Computed values

We ran r²SCAN on the AlBeNa<sub>3</sub>O<sub>8</sub>Si<sub>2</sub>(101) surface (space group P2<sub>1</sub>2<sub>1</sub>2, #18) and found that its E<sub>surf</sub> is 1.2 J m-2.
When the La<sub>4</sub>OZn<sub>2</sub>(105) surface (space group I4/mmm, #139) is calculated with r²SCAN+rVV10, the E<sub>surf</sub> is 1.0 J m-2.
When the Ag<sub>2</sub>Mg(311) surface (space group Cmcm, #63) is calculated with r²SCAN, the E<sub>surf</sub> is 1.0 J m-2.
We ran r²SCAN+rVV10 on the (112) surface of Cu2Te3 (space group C2/m) and found that its E<sub>surf</sub> is 0.4 J m-2.
When the Hf<sub>3</sub>MgN<sub>4</sub>(100) surface (space group Pm-3m, #221) is calculated with r²SCAN, the E<sub>surf</sub> is 1.6 J m-2.
When ErNi3Al9 (11-29) (space group #155) (no spin) is calculated with r²SCAN, the E<sub>surf</sub> is 1.8 J m-2.
We ran r²SCAN on the Ga<sub>5</sub>Lu<sub>3</sub>Ni(11-21) surface (space group P-62m, #189) (spin-paired calculation) and found that its E<sub>surf</sub> is 1.4 J m-2.
When the (111) surface of Sr5Hg2 (space group C2/c) is calculated with r²SCAN, the E<sub>surf</sub> is 0.5 J m-2.
We ran r²SCAN on the A15 PtV<sub>3</sub>(310) surface (space group Pm-3n, #223) and found that its E<sub>surf</sub> is 2.8 J m-2.
We ran r²SCAN on the Mo<sub>3</sub>Ta(103) surface (space group Immm, #71) and found that its E<sub>surf</sub> is 3.3 J m-2.
We ran r²SCAN on the α-Hf(11-22) surface and found that its E<sub>surf</sub> is 2.2 J m-2.
We ran r²SCAN on the GeMo<sub>3</sub>Nb<sub>3</sub>Sn(3-1-21) surface (space group R3, #146) and found that its E<sub>surf</sub> is 2.5 J m-2.
We ran r²SCAN on the (21-31) surface of Pr6MoO12 (space group R-3) and found that its E<sub>surf</sub> is 0.7 J m-2.
When the Ca<sub>3</sub>IrO<sub>6</sub>(01-12) surface (space group R-3, #148) is calculated with r²SCAN, the E<sub>surf</sub> is 1.1 J m-2.
We ran r²SCAN+rVV10 on the Cl<sub>5</sub>NSc<sub>4</sub>(100) surface (space group C2/m, #12) and found that its E<sub>surf</sub> is 0.2 J m-2.
We ran r²SCAN on the (114) surface of BaLaFeO4 (space group I4mm) and found that its E<sub>surf</sub> is 1.0 J m-2.
We ran r²SCAN on the GeHgN<sub>2</sub>(100) surface (space group Pna2<sub>1</sub>, #33) and found that its E<sub>surf</sub> is 1.1 J m-2.
When the (001) surface of K2Pd3Se4 (space group Fddd) is calculated with r²SCAN+rVV10, the E<sub>surf</sub> is 0.2 J m-2.
We ran r²SCAN on the Au<sub>4</sub>In<sub>2</sub>Na(103) surface (space group I4/mmm, #139) and found that its E<sub>surf</sub> is 0.5 J m-2.
We ran r²SCAN on the Ag<sub>4</sub>O<sub>4</sub>SSe(221) surface (space group P2<sub>1</sub>3, #198) (remark: perhaps lowered by a distortion) and found that its E<sub>surf</sub> is 0.4 J m-2.
When the (22-41) surface of Ba3Ag3Au2 (space group P-62m) is calculated with r²SCAN, the E<sub>surf</sub> is 0.6 J m-2.
When the stannite BeCu<sub>2</sub>S<sub>4</sub>Sn(001) surface is calculated with r²SCAN+rVV10, the E<sub>surf</sub> is 0.7 J m-2.
When the C<sub>2</sub>RhTi<sub>3</sub>(10-11) surface (space group P6<sub>3</sub>/mmc, #194) is calculated with r²SCAN, the E<sub>surf</sub> is 2.3 J m-2.
We ran r²SCAN+rVV10 on the Bi<sub>3</sub>SbTe<sub>2</sub>(111) surface (space group C2/c, #15) and found that its E<sub>surf</sub> is 0.4 J m-2.
We ran r²SCAN on the Al<sub>3</sub>Ca<sub>2</sub>Rh(21-30) surface (space group P6<sub>3</sub>/mmc, #194) and found that its E<sub>surf</sub> is 1.1 J m-2.
When the Hg<sub>3</sub>Y(21-30) surface (space group P6<sub>3</sub>/mmc, #194) is calculated with r²SCAN (remark: perhaps lowered by a distortion), the E<sub>surf</sub> is 0.7 J m-2.
When the Hf<sub>6</sub>OSn<sub>2</sub>(201) surface (space group P4/mnc, #128) is calculated with r²SCAN, the E<sub>surf</sub> is 1.5 J m-2.
When the Cl<sub>4</sub>MgSr(110) surface (space group I4<sub>1</sub>/a, #88) is calculated with r²SCAN, the E<sub>surf</sub> is 0.3 J m-2.
We ran r²SCAN on the FeGe<sub>3</sub>Pr(001) surface (space group I4mm, #107) and found that its E<sub>surf</sub> is 1.1 J m-2.
We ran r²SCAN on the MnN(111) surface (space group F-43m, #216) and found that its E<sub>surf</sub> is 1.2 J m-2.
We ran r²SCAN on the antiperovskite Co<sub>3</sub>NZn(100) surface and found that its E<sub>surf</sub> is 1.8 J m-2.
When the (11-22) surface plane of strontium vanadate chlorapatite (ClO<sub>12</sub>Sr<sub>5</sub>V<sub>3</sub>) is calculated with r²SCAN, the E<sub>surf</sub> is 0.8 J m-2.